Within r2SCAN+U+rVV10, VCu₂Br₆ (C2/c, monoclinic) is found to have an ωp of 0.27 eV, a Fermi-surface rms average of vF of 0.84 ×10⁵ m/s, a ρ0λ product of 626 ×10⁻¹⁶ Ω m², a minimum plasma energy ħω_p of 0.20 eV, a maximum plasma frequency of 0.31 eV and a ρλ product along the best axis of 497 ×10⁻¹⁶ Ω m².
Pd₂Sr₃Si₄ (C2/m, monoclinic) was studied in r2SCAN meta-GGA, where its lightness (L*) equals 73, its a* coordinate in CIELAB color space equals 0.00, its yellowness (b*) equals 12 and its chroma C* equals 12.
Within r2SCAN+U, FeCa₅O₆ (C2/m, monoclinic) is found to have a volume of 13 Å³ per atom.
HfSc (P6̄m2, hexagonal) was studied in r2SCAN meta-GGA, where its wavelength of the dip in R(λ) equals 700 nm and its R_min at the reflectivity dip equals 50 %.
Within r2SCAN+rVV10, SmHCl2 (R3m) is found to have an electron DOS mass mde of 1.6 m₀, a Nc at 300 K of 5.3e+19 per cm³, an energy of the next conduction band above the lowest one of 0.00 eV, a hole eff. mass of 1.7 m₀, a valence-band density-of-states effective mass of 1.8 m₀ and a Nv at 300 K of 5.8e+19 per cm³.
Within r2SCAN meta-GGA, CuCo (P3m1, trigonal) is found to have a bulk elastic modulus of 186 GPa.
Within r2SCAN+U, VMnF₅ (Immm, orthorhombic) is found to have a density of 3.48 g cm⁻³.
ZnCaSrSi₃ (Fmmm, orthorhombic) was studied in r2SCAN meta-GGA, where its elastic tensor component C44 equals 40.9 GPa, its elastic tensor component C55 equals 54.4 GPa and its elastic tensor component C66 equals 41.1 GPa.